Calculated properties

amorphous Si3N4 with 4.3 NH2 and 4.3 NH per nm², etch step (*N)SiF3 + HF(g) → *NH + SiF4(g) (HF breaking the last Si-N back bond; once the site has reacted with 2 HF), at the Si that starts bonded to F at 1.57, F at 1.58, F at 1.59 and N at 1.68 Å, whose 1.68 Å bond breaks, 1.16 nm² cell
functional: transition-state theory on rev-vdW-DF2//r2SCAN+rVV10
remark: r2SCAN+rVV10 missed its lab check on barriers; a higher saddle may lie on the way; its edge-sharing tetrahedra may be unusually reactive; one patch of a glass that a learned potential made; one site of one small amorphous model; the reference surface relaxed to a lower form; the surface is metastable, as it has a lower form
base-10 logarithm of the reaction rate in s⁻¹ per unoccupied site, starting from the gaseous reactant at 1 Torr and 250 °C: -6.8
base-10 logarithm of the reaction rate in s⁻¹ per unoccupied site, starting from the gaseous reactant at 1 Torr and 600 °C: -3.1
log10(k/s⁻¹) for barrier crossing from the adsorbed state at 25 °C: -17.1
log10(k/s⁻¹) for barrier crossing from the adsorbed state at 250 °C: -4.5
log10(k/s⁻¹) for barrier crossing from the adsorbed state at 600 °C: 2.3

bare α-quartz SiO2(0001), closed by siloxane bridges, etch step (*O)2SiF2 + H2O(g) → (*O)SiF2(OH) + *OH (H2O breaking the Si-O back bond; once the site has reacted with 2 HF), lateral cell area of 1.44 nm²
functional: transition-state theory on ωB97M-V//r2SCAN+rVV10
remark: r2SCAN+rVV10 missed its lab check on barriers
log10 of the rate per vacant site in s⁻¹ for barrier crossing from the gas phase, 1 Torr and 25 °C: -11.0
log10 of the rate per vacant site in s⁻¹ for barrier crossing from the gas phase, 1 Torr and 250 °C: -5.8
log10 of the rate per vacant site in s⁻¹ for barrier crossing from the gas phase, 1 Torr and 600 °C: -2.8
log10(k/s⁻¹) from the adsorbed state at 25 °C: -6.5
log10(k/s⁻¹) from the adsorbed state at 250 °C: 0.6
log10(k/s⁻¹) from the adsorbed state at 600 °C: 4.4

clean Re(0001), etch step CHF3(g) → CHF2 (on 3 Re) + F (on 1 Re) (CHF3 breaking its C-F bond), lateral cell area of 1.05 nm²
functional: transition-state theory on rev-vdW-DF2//r2SCAN+rVV10
remark: not checked against measurements; a lower path may exist
log10 of the rate per vacant site in s⁻¹ for barrier crossing from the gas phase, 1 Torr and 25 °C: -16.5
log10 of the rate per vacant site in s⁻¹ for barrier crossing from the gas phase, 1 Torr and 250 °C: -7.6
log10 of the rate per vacant site in s⁻¹ for barrier crossing from the gas phase, 1 Torr and 600 °C: -2.6
log10(k/s⁻¹) from the adsorbed state at 25 °C: -8.3
log10(k/s⁻¹) from the adsorbed state at 250 °C: 1.3

uncovered InP(110) surface, reaction NH3 → NH2* + H* (dissociative adsorption), 1.47 nm² slab cell
functional: transition-state theory on RPBE//r2SCAN+rVV10
remark: r2SCAN+rVV10 missed its lab check on barriers
log₁₀ of the rate of crossing the barrier from the gas, per free site, in s⁻¹, at p = 1 Torr and T = 300 °C: -8.5
log₁₀ of the rate of crossing the barrier from the gas, per free site, in s⁻¹, at p = 1 Torr and T = 400 °C: -6.9
log10(k/s⁻¹) from the adsorbed state at 100 °C: -12.1
log10(k/s⁻¹) from the adsorbed state at 200 °C: -7.0
log10(k/s⁻¹) from the adsorbed state at 300 °C: -3.6
log10(k/s⁻¹) from the adsorbed state at 400 °C: -1.2

clean Ge(001)-2×1, reaction AsH3(g) → AsH2* + H* (dissociative adsorption; AsH2 goes to the Ge atom and H to the P atom) at the two atoms of one dimer (bare Ge and bare P), 2.56 nm² cell
functional: transition-state theory on RPBE//r2SCAN+rVV10
remark: r2SCAN+rVV10 missed its lab check on barriers
log₁₀ of the rate of crossing the barrier from the gas, per free site, in s⁻¹, at p = 1 Torr and T = 300 °C: -2.4
log₁₀ of the rate of crossing the barrier from the gas, per free site, in s⁻¹, at p = 1 Torr and T = 400 °C: -1.7
log₁₀ of the rate of crossing the barrier from the gas, per free site, in s⁻¹, at p = 1 Torr and T = 500 °C: -1.1

4H-SiC(0001):OH, one OH group per outermost Si, reaction O-H* + TiCl4 → O-TiCl3* + HCl (first ligand exchange), periodic cell with a 0.98 nm² cross section
functional: transition-state theory on rev-vdW-DF2//r2SCAN+rVV10
remark: r2SCAN+rVV10 missed its lab check on barriers; a higher saddle may lie on the way; on the hexagonally stacked one of this polytype's two terraces
base-10 logarithm of the forward reaction rate (s⁻¹ per vacant site) for the gaseous reactant at 1 Torr and 100 °C: -6.7
base-10 logarithm of the forward reaction rate (s⁻¹ per vacant site) for the gaseous reactant at 1 Torr and 200 °C: -5.4
base-10 logarithm of the forward reaction rate (s⁻¹ per vacant site) for the gaseous reactant at 1 Torr and 300 °C: -4.5
base-10 logarithm of the forward reaction rate (s⁻¹ per vacant site) for the gaseous reactant at 1 Torr and 400 °C: -3.8
log10(k/s⁻¹) from the adsorbed state at 100 °C: 0.2
log10(k/s⁻¹) from the adsorbed state at 200 °C: 2.4

clean AlSb(110), reaction SiH4(g) → SiH3* + H* (dissociative adsorption; SiH3 goes to the Sb atom and H to the Al atom) at two bonded surface atoms (bare Al and bare Sb), 1.61 nm² cell
functional: transition-state theory on ωB97M-V//r2SCAN+rVV10
remark: r2SCAN+rVV10 missed its lab check on barriers
log₁₀ of the rate of crossing the barrier from the gas, per free site, in s⁻¹, at p = 1 Torr and T = 400 °C: -3.7
log₁₀ of the rate of crossing the barrier from the gas, per free site, in s⁻¹, at p = 1 Torr and T = 550 °C: -2.4
log₁₀ of the rate of crossing the barrier from the gas, per free site, in s⁻¹, at p = 1 Torr and T = 700 °C: -1.5
log10(k/s⁻¹) from the adsorbed state at 400 °C: 2.6
log10(k/s⁻¹) from the adsorbed state at 550 °C: 4.3
log10(k/s⁻¹) from the adsorbed state at 700 °C: 5.5

amorphous Si2N2O with 1.7 NH2, 3.4 OH and 3.4 NH per nm², etch step (*O)SiF3 + H2O(g) → *OH + SiF3(OH)(g) (H2O breaking the last Si-O back bond; once the site has reacted with 2 HF; the site also has a dative bond to *NH2), at the Si that starts bonded to F at 1.64, F at 1.64, F at 1.67, N at 1.74 and O at 1.77 Å, whose 1.77 Å bond breaks, 1.18 nm² cell
functional: transition-state theory on RPBE//r2SCAN+rVV10
remark: r2SCAN+rVV10 missed its lab check on barriers; a higher saddle may lie on the way; its edge-sharing tetrahedra may be unusually reactive; one patch of a glass that a learned potential made; one site of one small amorphous model; other bonds change too; the reference surface relaxed to a lower form; the surface is metastable, as it has a lower form
base-10 logarithm of the reaction rate in s⁻¹ per unoccupied site, starting from the gaseous reactant at 1 Torr and 25 °C: -25.6
base-10 logarithm of the reaction rate in s⁻¹ per unoccupied site, starting from the gaseous reactant at 1 Torr and 250 °C: -13.9
base-10 logarithm of the reaction rate in s⁻¹ per unoccupied site, starting from the gaseous reactant at 1 Torr and 600 °C: -7.6
log10(k/s⁻¹) for barrier crossing from the adsorbed state at 25 °C: -19.5
log10(k/s⁻¹) for barrier crossing from the adsorbed state at 250 °C: -6.2

Si(110), with one H on each top Si atom, etch step (*Si)(*SiH)Si(OH)2 + HF(g) → (*SiH)SiF(OH)2 + *SiH (HF breaking the Si-Si back bond; once the site has reacted with 1 H2O), 1.25 nm² cell
functional: transition-state theory on HSE06-D3(BJ)//r2SCAN+rVV10
remark: r2SCAN+rVV10 missed its lab check on barriers
base-10 logarithm of the reaction rate in s⁻¹ per unoccupied site, starting from the gaseous reactant at 1 Torr and 25 °C: -15.2
base-10 logarithm of the reaction rate in s⁻¹ per unoccupied site, starting from the gaseous reactant at 1 Torr and 250 °C: -7.3
base-10 logarithm of the reaction rate in s⁻¹ per unoccupied site, starting from the gaseous reactant at 1 Torr and 600 °C: -3.0
log10(k/s⁻¹) for barrier crossing from the adsorbed state at 25 °C: -13.2
log10(k/s⁻¹) for barrier crossing from the adsorbed state at 250 °C: -1.9
log10(k/s⁻¹) for barrier crossing from the adsorbed state at 600 °C: 4.1

bare α-MoO3(010), ligand transfer O* + GeF4 → O-GeF3* + F*, which hands F to a top Mo atom (originally bonded to 6 O), 1.29 nm² cell
functional: transition-state theory on rev-vdW-DF2//r2SCAN+rVV10
remark: not checked against measurements; the slab may be too thin
log10 of the rate per vacant site in s⁻¹ for barrier crossing from the gas phase, 1 Torr and 150 °C: -6.8
log10 of the rate per vacant site in s⁻¹ for barrier crossing from the gas phase, 1 Torr and 250 °C: -5.4
log10 of the rate per vacant site in s⁻¹ for barrier crossing from the gas phase, 1 Torr and 350 °C: -4.4
log10(k/s⁻¹) from the adsorbed state at 150 °C: 2.3
log10(k/s⁻¹) from the adsorbed state at 250 °C: 4.1
log10(k/s⁻¹) from the adsorbed state at 350 °C: 5.3

(100) crystal plane of beta-phase ZrF4, as a surface, ligand transfer F* + SiCl3(CH3) → Cl* + SiFCl2(CH3), which hands Cl to a top Zr atom (originally bonded to 6 F), lateral cell area of 1.54 nm²
functional: transition-state theory on r2SCAN+rVV10
remark: this method missed its lab check on barriers
log10 of the rate per vacant site in s⁻¹ for barrier crossing from the gas phase, 1 Torr and 150 °C: -3.0
log10 of the rate per vacant site in s⁻¹ for barrier crossing from the gas phase, 1 Torr and 250 °C: -2.4
log10 of the rate per vacant site in s⁻¹ for barrier crossing from the gas phase, 1 Torr and 350 °C: -2.0
log10(k/s⁻¹) from the adsorbed state at 150 °C: 1.5
log10(k/s⁻¹) from the adsorbed state at 250 °C: 3.5
log10(k/s⁻¹) from the adsorbed state at 350 °C: 4.8

hydrogen-covered germanium (110) surface, reaction GaCH3(g) + H* → GaH(CH3)* (insertion in a surface bond) at a surface Ge atom, 1.36 nm² slab cell
functional: transition-state theory on rev-vdW-DF2//r2SCAN+rVV10
remark: not checked against measurements
log₁₀ of the rate of crossing the barrier from the gas, per free site, in s⁻¹, at p = 1 Torr and T = 300 °C: 1.5
log₁₀ of the rate of crossing the barrier from the gas, per free site, in s⁻¹, at p = 1 Torr and T = 400 °C: 1.7
log₁₀ of the rate of crossing the barrier from the gas, per free site, in s⁻¹, at p = 1 Torr and T = 500 °C: 1.8
log10(k/s⁻¹) from the adsorbed state at 300 °C: 9.2
log10(k/s⁻¹) from the adsorbed state at 400 °C: 9.7
log10(k/s⁻¹) from the adsorbed state at 500 °C: 10.1

hydroxylated rutile SnO2(110) with 4.7 terminal OH and 4.7 bridging OH per nm², reaction O-ZnEt* + H2O → O-Zn(OH)* + C2H6 (co-reactant's ligand exchange; following O-H* + ZnEt2 → O-ZnEt* + C2H6; the grafted Zn is bonded to one O and one OH of the surface), 1.29 nm² slab cell
functional: transition-state theory on HSE06-D3(BJ)//r2SCAN+rVV10
remark: r2SCAN+rVV10 missed its lab check on barriers; a lower path may exist; sensitive to the slab's thickness
log₁₀ of the rate of crossing the barrier from the gas, per free site, in s⁻¹, at p = 1 Torr and T = 100 °C: -2.0
log₁₀ of the rate of crossing the barrier from the gas, per free site, in s⁻¹, at p = 1 Torr and T = 200 °C: -1.3
log₁₀ of the rate of crossing the barrier from the gas, per free site, in s⁻¹, at p = 1 Torr and T = 300 °C: -0.9
log₁₀ of the rate of crossing the barrier from the gas, per free site, in s⁻¹, at p = 1 Torr and T = 400 °C: -0.6
log10(k/s⁻¹) from the adsorbed state at 100 °C: -1.4
log10(k/s⁻¹) from the adsorbed state at 200 °C: 1.6

five-coordinate site of α-AlF3(01-12), ligand transfer F* + SiBr4 → Br* + SiFBr3, which hands Br to a top Al atom (originally bonded to 5 F), lateral cell area of 1.92 nm²
functional: transition-state theory on ωB97M-V//r2SCAN+rVV10
remark: r2SCAN+rVV10 missed its lab check on barriers; the products lie above the transition state
log10 of the rate per vacant site in s⁻¹ for barrier crossing from the gas phase, 1 Torr and 250 °C: 4.3
log10 of the rate per vacant site in s⁻¹ for barrier crossing from the gas phase, 1 Torr and 350 °C: 3.6
log10(k/s⁻¹) from the adsorbed state at 150 °C: 10.8
log10(k/s⁻¹) from the adsorbed state at 250 °C: 11.2
log10(k/s⁻¹) from the adsorbed state at 350 °C: 11.4

bare GaAs(110) surface, reaction CCl4(g) → CCl3* + Cl* (dissociative adsorption; CCl3 goes to the As atom and Cl to the Ga atom) at two top atoms that face each other across a trough (bare Ga and bare As), 1.35 nm² slab cell
functional: transition-state theory on r2SCAN+rVV10
remark: this method missed its lab check on barriers; its electronic state is in doubt; the path was followed in a higher electronic state
log₁₀ of the rate of crossing the barrier from the gas, per free site, in s⁻¹, at p = 1 Torr and T = 400 °C: 2.4
log₁₀ of the rate of crossing the barrier from the gas, per free site, in s⁻¹, at p = 1 Torr and T = 550 °C: 2.5
log₁₀ of the rate of crossing the barrier from the gas, per free site, in s⁻¹, at p = 1 Torr and T = 700 °C: 2.6
log10(k/s⁻¹) from the adsorbed state at 400 °C: 9.9
log10(k/s⁻¹) from the adsorbed state at 550 °C: 10.5
log10(k/s⁻¹) from the adsorbed state at 700 °C: 10.8

hydroxylated (0001) surface of α-Al2O3 with a bridging OH density of 15.3 nm⁻², reaction W(CO)6 → W(CO)5* + CO (neutral ligand's displacement), 1.37 nm² slab cell
functional: transition-state theory on HSE06-D3(BJ)//r2SCAN+rVV10
remark: not checked against measurements; a lower path may exist
log₁₀ of the rate of crossing the barrier from the gas, per free site, in s⁻¹, at p = 1 Torr and T = 100 °C: -13.1
log₁₀ of the rate of crossing the barrier from the gas, per free site, in s⁻¹, at p = 1 Torr and T = 200 °C: -10.1
log₁₀ of the rate of crossing the barrier from the gas, per free site, in s⁻¹, at p = 1 Torr and T = 300 °C: -8.1
log₁₀ of the rate of crossing the barrier from the gas, per free site, in s⁻¹, at p = 1 Torr and T = 400 °C: -6.7
log10(k/s⁻¹) from the adsorbed state at 100 °C: -7.9
log10(k/s⁻¹) from the adsorbed state at 200 °C: -3.4

(OH + H)/Si0.5Ge0.5(100) (one Si–OH and one Ge–H per dimer, alternate sides of the row), etch step (*GeH)(*Si)2Si(OH) + HCl(g) → (*GeH)(*Si)2SiCl + H2O(g) (HCl replacing OH), Si site with initial bond lengths Si–O 1.66 Å, Si–Si 2.35 and 2.36 Å, Si–Ge 2.47 Å, cleavage of the 1.66 Å bond, 1.22 nm² surface cell
functional: transition-state theory on rev-vdW-DF2//r2SCAN+rVV10
remark: r2SCAN+rVV10 missed its lab check on barriers; one random arrangement of the alloy
base-10 logarithm of the reaction rate in s⁻¹ per unoccupied site, starting from the gaseous reactant at 1 Torr and 25 °C: -3.9
base-10 logarithm of the reaction rate in s⁻¹ per unoccupied site, starting from the gaseous reactant at 1 Torr and 250 °C: -1.2
base-10 logarithm of the reaction rate in s⁻¹ per unoccupied site, starting from the gaseous reactant at 1 Torr and 600 °C: 0.3
log10(k/s⁻¹) for barrier crossing from the adsorbed state at 25 °C: -1.0
log10(k/s⁻¹) for barrier crossing from the adsorbed state at 250 °C: 4.6
log10(k/s⁻¹) for barrier crossing from the adsorbed state at 600 °C: 7.6

bare bixbyite Y2O3(111), etch step CH3F(g) → CH3 (on 1 O) + F (on 3 Y) (CH3F breaking its C-F bond), 1.94 nm² cell
functional: transition-state theory on r2SCAN+rVV10
remark: not checked against measurements
base-10 logarithm of the reaction rate in s⁻¹ per unoccupied site, starting from the gaseous reactant at 1 Torr and 250 °C: -4.4
base-10 logarithm of the reaction rate in s⁻¹ per unoccupied site, starting from the gaseous reactant at 1 Torr and 600 °C: -1.3
log10(k/s⁻¹) for barrier crossing from the adsorbed state at 25 °C: -11.9
log10(k/s⁻¹) for barrier crossing from the adsorbed state at 250 °C: -1.5
log10(k/s⁻¹) for barrier crossing from the adsorbed state at 600 °C: 4.1

bare zinc-blende ZnS(110), etch step CH2F2(g) → CH2F (on 1 S) + F (on 1 Zn) (CH2F2 breaking its C-F bond), lateral cell area of 1.22 nm²
functional: transition-state theory on r2SCAN+rVV10
remark: not checked against measurements
log10 of the rate per vacant site in s⁻¹ for barrier crossing from the gas phase, 1 Torr and 25 °C: -13.6
log10 of the rate per vacant site in s⁻¹ for barrier crossing from the gas phase, 1 Torr and 250 °C: -7.0
log10 of the rate per vacant site in s⁻¹ for barrier crossing from the gas phase, 1 Torr and 600 °C: -3.3
log10(k/s⁻¹) from the adsorbed state at 25 °C: -9.4
log10(k/s⁻¹) from the adsorbed state at 250 °C: -0.3
log10(k/s⁻¹) from the adsorbed state at 600 °C: 4.6

F-covered monoclinic HfO2(-111), 18.3 F atoms/nm², ligand transfer F* + CCl4 → Cl* + CFCl3, which hands Cl to a top Hf atom (originally bonded to 5 F and 3 O), lateral cell area of 1.31 nm²
functional: transition-state theory on ωB97M-V//r2SCAN+rVV10
remark: r2SCAN+rVV10 missed its lab check on barriers; a lower path may exist; the products lie above the transition state; the starting site has a lower form; the surface is metastable, as it has a lower form
log10 of the rate per vacant site in s⁻¹ for barrier crossing from the gas phase, 1 Torr and 150 °C: -6.7
log10 of the rate per vacant site in s⁻¹ for barrier crossing from the gas phase, 1 Torr and 250 °C: -5.1
log10 of the rate per vacant site in s⁻¹ for barrier crossing from the gas phase, 1 Torr and 350 °C: -4.0
log10(k/s⁻¹) from the adsorbed state at 150 °C: -1.2
log10(k/s⁻¹) from the adsorbed state at 250 °C: 1.4
log10(k/s⁻¹) from the adsorbed state at 350 °C: 3.1

otherwise uncovered (10-10) surface of InN, reaction GeH4(g) + NH2* → NH(GeH3)* + H2(g) (exchange with a surface group; the two bonds swap partners) at a surface In atom, next to an H-covered N atom, in-plane cell area 1.61 nm²
functional: transition-state theory on RPBE//r2SCAN+rVV10
remark: not checked against measurements; the surface rearranged as it relaxed
log₁₀ of the rate of crossing the barrier from the gas, per free site, in s⁻¹, at p = 1 Torr and T = 400 °C: -3.3
log₁₀ of the rate of crossing the barrier from the gas, per free site, in s⁻¹, at p = 1 Torr and T = 550 °C: -2.1
log₁₀ of the rate of crossing the barrier from the gas, per free site, in s⁻¹, at p = 1 Torr and T = 700 °C: -1.3

clean InAs(001)-β2(2×4), reaction PH3(g) → PH2* + H* (dissociative adsorption) at the two atoms of one dimer (bare As and bare As), the dimer is a top one, 2.96 nm² cell
functional: transition-state theory on r2SCAN+rVV10
remark: this method missed its lab check on barriers
log₁₀ of the rate of crossing the barrier from the gas, per free site, in s⁻¹, at p = 1 Torr and T = 400 °C: -2.7
log₁₀ of the rate of crossing the barrier from the gas, per free site, in s⁻¹, at p = 1 Torr and T = 550 °C: -1.5
log₁₀ of the rate of crossing the barrier from the gas, per free site, in s⁻¹, at p = 1 Torr and T = 700 °C: -0.7
log10(k/s⁻¹) from the adsorbed state at 400 °C: 2.4
log10(k/s⁻¹) from the adsorbed state at 550 °C: 4.3
log10(k/s⁻¹) from the adsorbed state at 700 °C: 5.6

hydroxylated bixbyite In2O3(111), with 3.4 bridging OH per nm², reaction O-InMe2* + H2O2 → O-InMe(OMe)* + H2O (oxidant's insertion; following O-H* + InMe3 → O-InMe2* + CH4; the grafted In is bonded to one O and one OH of the surface), 1.78 nm² cell
functional: transition-state theory on rev-vdW-DF2//r2SCAN+rVV10
remark: not checked against measurements; a higher saddle may lie on the way; a lower path may exist; other bonds change too; the barrier may be largely the molecule's release from another site
log₁₀ of the rate of crossing the barrier from the gas, per free site, in s⁻¹, at p = 1 Torr and T = 300 °C: 1.5
log₁₀ of the rate of crossing the barrier from the gas, per free site, in s⁻¹, at p = 1 Torr and T = 400 °C: 1.4
log10(k/s⁻¹) from the adsorbed state at 100 °C: -2.7
log10(k/s⁻¹) from the adsorbed state at 200 °C: 0.5
log10(k/s⁻¹) from the adsorbed state at 300 °C: 2.6
log10(k/s⁻¹) from the adsorbed state at 400 °C: 4.1

clean AlAs(001)-c(4×4)β, reaction Si2H6(g) → SiH3* + SiH3* (dissociative adsorption) at the two atoms of one dimer (bare As and bare As), the dimer is the middle one of its block, 1.28 nm² cell
functional: transition-state theory on RPBE//r2SCAN+rVV10
remark: r2SCAN+rVV10 missed its lab check on barriers
base-10 logarithm of the forward reaction rate (s⁻¹ per vacant site) for the gaseous reactant at 1 Torr and 400 °C: -13.3
base-10 logarithm of the forward reaction rate (s⁻¹ per vacant site) for the gaseous reactant at 1 Torr and 550 °C: -10.4
base-10 logarithm of the forward reaction rate (s⁻¹ per vacant site) for the gaseous reactant at 1 Torr and 700 °C: -8.3